Simulation summary

r²SCAN run on tetragonal ScCoRuP2 in I-4m2 finished: CIE L* = 74, colour parameter a* = 0.00, yellowness (b*) = 3, CIE 1976 a,b chroma = 3
r²SCAN run on Ca2TiPt3Ge4 in P-4m2 finished: σ_abs/V for a small spherical nanoparticle in water at λ = 400–700 nm = 22 μm²/μm³, σ_abs/V for a small spherical nanoparticle in water at λ = 700–1350 nm = 5.9 μm²/μm³
r²SCAN run on monoclinic La8CoRuIr2 in P2/m finished: EFG tensor eigenvalue Vzz for Co = -2.95 ×10²¹ V/m², asymmetry parameter of the electric field gradient at Co = 0.97, abs(CQ) for Co = 30.0 MHz, highest Co NQR frequency = 5.78 MHz, EFG tensor eigenvalue Vzz for Ru = 5.27 ×10²¹ V/m², asymmetry parameter of the electric field gradient at Ru = 0.25
r²SCAN run on orthorhombic Ca3Ag3P in Cmcm finished: intensity reflection coefficient at 450 nm = 40 %, intensity reflection coefficient at 550 nm = 51 %, intensity reflection coefficient at 633 nm = 57 %, intensity reflection coefficient at 650 nm = 57 %
r²SCAN run on tetragonal BaRh4Si4 in I4/m finished: bare conduction-electron plasma energy Ep = 3.34 eV, minimum unscreened plasma energy over polarizations = 2.72 eV, lowest plasmon frequency = 13.80 eV, LSPR quality factor −ε′/ε″ (λ = 633 nm) = 0.09, total solar absorptance of an opaque surface = 45 %, light transmittance τv of a 10 nm layer = 30 %
r2SCAN+rVV10 run on monoclinic Rb6AgCl5 in C2/m finished: density-of-states mass of conduction electrons = 1.2 m_e, NC (300 K) = 3.5e+19 per cm³, spacing of the two lowest CBs = 0.31 eV, effective mass of holes = 9.5 m_e, density of states effective mass of holes = 11 m_e, VB effective density of states at 300 K = 9.1e+20 per cm³
r2SCAN+rVV10 run on monoclinic Tl2PbThS4 in P2/m finished: mean Bader charge on thallium atoms = 0.61 e, mean Bader charge on lead atoms = 1.06 e, mean Bader charge on thorium atoms = 2.33 e, mean Bader charge on sulfur atoms = -1.15 e
r²SCAN run on orthorhombic BaAg2SiO4 in I222 finished: average electron effective mass = 0.38 m_e